DFT results

MgZnO2 (P3m1, trigonal) / vdW-DF-cx / computed widest band gap in the vicinity of the Fermi level: 1.651 eV / computed energy gap between occupied and unoccupied states: 1.651 eV; vs measured: Mg0.5Zn0.5O (alloy): band gap 4.5 eV (film, metastable solid solution)
InGaTe2 (P63mc, hexagonal), nanosheet, 1 ML / PBE+D3(BJ) / cleaving energy: 0.31 J m-2
Na2Bi2S3Te (Cm, monoclinic), (010) face, 4.2 Å thin film / PBE0@PBE / computed smallest direct gap: 3.517 eV
SrZn2Sb2 (P-3m1), neutral Sr vacancy, 30-atom cell, from the pure elements / r²SCAN (remark: doubtful: it includes the strain energy of another functional's geometry) / ΔE_f: 3.58 eV
B1 lead selenide, (110) face, 8.6 Å thin film / r²SCAN+rVV10 / electron affinity: 3.52 eV; vs measured: PbSe (Fm-3m): electron affinity 4.2 eV
Ga4AlSb5 (Cm, monoclinic), phosphorus on the antimony site (site 1 of 5), on 1 of 15 sublattice sites / PBE0@PBE / computed widest band gap in the vicinity of the Fermi level: 1.768 eV / computed energy gap between occupied and unoccupied states: 1.768 eV; vs measured: Al0.2Ga0.8Sb (alloy, F-43m): band gap 0.94 eV (300 K, cast ingot, p-type 8.6e17 to 2.8e18 cm-3, optical)
beta-InSe (P63/mmc), Zn substituting for In, 1 in 16 / r²SCAN+rVV10 (remark: doubtful) / total spin magnetic moment of the cell: 0.222 μ_B / highest spin magnetic moment among all atomic sites: 0.016 μ_B
W3AlMo2N6 (Cm, monoclinic), neutral nitrogen vacancy (next to 1 Al, 1 Mo and 4 W), 36-site supercell / PBE / mean outward relaxation of the nearest neighbours around the defect: -0.016 Å / largest displacement of a host atom: 0.052 Å
Si3Ge (P-4m2, tetragonal) / MACE-MPA-0 (machine-learned potential) / highest phonon frequency at q = 0 for the cell used in the calculation: 397.0 1/cm / ΔE_mix vs. Fd-3m Ge and Fd-3m Si: 13.41 meV per atom
In4Se3S (Pm, monoclinic), nanosheet, 2-layer slab / PBEsol+D3(BJ) / directionally averaged hole effective mass (harmonic mean): 2.047 mₑ
PdF4 (palladium tetrafluoride) (I41md, tetragonal), (100) face, 9.9 Å thin film / PBEsol / surface energy per unit area: 0.64 J m-2
Ga3PAsSb (P3m1, trigonal), (11-20) face, 6.1 Å thin film / HSEsol / ionisation energy: 5.44 eV
InGaBi2, (001) film, about 15 Å thick, with Sb for the outermost Bi / PBEsol / work function φ: 4.82 eV
InGaZnO4 (IGZO) (R3m, rhombohedral), (11-20) face, 6.6 Å thin film / vdW-DF-cx / electron affinity: 4.81 eV
PbCdTe2, neutral lead vacancy in a sheet, 36-site supercell / r²SCAN (remark: doubtful: the moment doesn't fit the electron count, so bands are partly filled on this k-mesh) / total spin magnetic moment of the cell: 1 μ_B / highest spin magnetic moment among all atomic sites: 0.122 μ_B
Zr3NbC4 (R-3m), Sn substituting for Nb, 1 in 4 / r²SCAN / DOS within ~0.4 eV of E_F: 0.203 states/eV per atom
NaLaHf2O6 (Imm2, orthorhombic) / r²SCAN / atomic volume: 13.1 A^3/atom
Cu, (110) film, about 9 Å thick, with Ni for the outermost Cu / LDA / work function φ: 4.93 eV
Si (silicon), (110) face, 3.8 Å slab, dangling bonds saturated with H / HSE06@PBE / electron affinity: 2.65 eV
HfNBr (hafnium nitride bromide), nanosheet / PBEsol / ionisation energy: 6.10 eV
Si4Ge3C (P-43m), Al substituting for Si, 1 in 16 / PBE / lattice parameter along the a axis: 5.293 Å / average nearest-neighbor distance at the doped site: 2.080 Å / volume change per atom: 0.544 %
Sr2LaRuO6 (R-3, rhombohedral) / LDA / highest spin magnetic moment among all atomic sites: 1.477 μ_B
FeCoPt2 (Pmmm, orthorhombic) / PBEsol / DOS within ~0.2 eV of E_F: 1.034 states/eV per atom / mean Fermi velocity ⟨v_F⟩: 2.993 10⁵ m/s / spin polarization near E_F: -59.88 % / highest spin magnetic moment among all atomic sites: 2.934 μ_B
Na2Be2O3 (P21/c, monoclinic) / r²SCAN / minimum distance between any two atoms: 1.603 Å
ZrTiO4 (zirconium titanate) (I-4m2, tetragonal), (100) face, 7.8 Å thin film / SevenNet-l3i5 (machine-learned potential) / surface energy per unit area: 0.59 J m-2
YInN2 (P4/mmm, tetragonal) / PW91 (remark: doubtful: it includes the strain energy of another functional's geometry) / formation energy per atom: -0.71 eV atom⁻¹
W2Mo2S5Se3 (P3m1), neutral W-on-Mo antisite (site 1 of 2), 36-atom cell / LDA / computed widest band gap in the vicinity of the Fermi level: 0.311 eV / computed energy gap between occupied and unoccupied states: 0.311 eV
Y2InCu3O6 (C2/m, monoclinic) / SevenNet-0+D3(BJ) (machine-learned potential) / v_t (polycrystal): 1.829 km/s / Θ_D (elastic): 251.3 K
Ga2Al2As3Sb (R3m, rhombohedral) / PBE / frequency of the lowest Γ-point optical mode (negative values denote imaginary frequencies): 44.74 1/cm
TiBr3 (titanium tribromide) (P-1, triclinic) / PBE+D3(BJ) / computed band-gap energy: 0.00 eV
B2 nickel monoaluminide (Pm-3m, cubic), (110) face, 10.2 Å thin film / PBE / surface energy per unit area: 1.59 J m-2
Mo4IrPt3 (Pmm2) / PET-MAD-S 1.6 (machine-learned potential) / bulk modulus: 251 GPa